Simulation summary

Formula & Case & Method & Remark & Result \\
\hline
O dangling bond (backed by one Hf) with added H near the interface of amorphous HfO2 on monolayer MoS2 & at a depth of 2.0 Å in amorphous HfO2 from interface 1 & r2SCAN+rVV10 & one site in one model; a lower structure may be missing; not checked against measurements & ΔE of passivation with a H2 molecular reference at E_F = E_midgap(1L MoS2), negative = exothermic -2.43 eV \\
Cl replacing Ni at the coincident-site interface formed by Si-terminated NiSi2(111) and Si-terminated 3C-SiC(111) & one solute atom per 1.13 nm², with SiC strained 2.9% and 2.9% to fit a 9:13 surface-cell match at 13.9° rotation & r²SCAN & this method missed its lab check; an idealized interface, with no sites tried inside the SiC; the conductor would break within itself first; includes a transfer of charge that parted faces wouldn't have & ΔW_sep per solute atom (Rice-Wang), solute on the SiC fracture surface, negative for embrittlement -3.95 eV; change in interfacial work of separation ΔW_sep per area, solute on the SiC side after fracture -0.56 J m⁻² \\